When the V_N + 2H defect close to the Al2O3/GaN(0001) interface (1.5 Å into the GaN from interface 1, the Ga face, (0001), of GaN against Al2O3) is calculated with HISS (remark: one site in one model; one charge is only metastable; an unsure charge correction; the same calculation in HSE06 missed its lab check), the ε(-1/-3) − E_VBM, GaN is 4.39 eV and the ε(-2/-3) − E_VBM, GaN is 4.34 eV. We ran HSE06 hybrid DFT on a V_O–2H complex near the interface of SiO2 on the polar GaN faces (1.4 Å into the amorphous SiO2 from interface 2, the N face, (000-1), of GaN against SiO2) (remark: one site in one model; a metastable level; the passivant doesn't stay bonded at the defect; the defect moves or rebonds away from this site; a nearby site is lower; a lower state of another sort isn't counted; includes a wider rearrangement of the stack; this method missed its lab check) and found that its ε(+4/+3) − E_VBM, GaN is 1.13 eV.